Crystal; Symmetry; Case; Method; Remark; Substitution energy [eV]
TiRuNiAl; No. 216; Cu_{Ni} defect, 1 in 8; DFT-r2SCAN; -; 0.79
HfNiAl5; No. 123; Sc_{Hf} defect, 1 in 4; DFT-r2SCAN; -; -0.44
Sr4Zr4O11; No. 1; Ta_{Zr} defect (site 4 of 4), 1 in 8; WC; doubtful: it includes the strain energy of another functional's geometry; 2.31
HfTi2SnS8; No. 156; As_{S} defect (site 6 of 8), 1 in 24; optB88-vdW; doubtful: it includes the strain energy of another functional's geometry; 2.14
ZrVAg; P4/nmm; Mo substituting for V, 1 in 8; DFT-r2SCAN; -; -0.26
SrPt3Si2; No. 194; Au_{Pt} defect (7-fold site), 1 in 18; rev-vdW-DF2; doubtful: it includes the strain energy of another functional's geometry; 0.98
FeSi2; P4/mmm; Al substituting for Si, 1 in 36; MACE-MPA-0 (machine-learned potential); -; -0.13
ordered Hf0.75Zr2.25O; No. 155; P_{O} defect (next to 3 Hf and 3 Zr), 1 in 8; DFT-r2SCAN; -; 3.87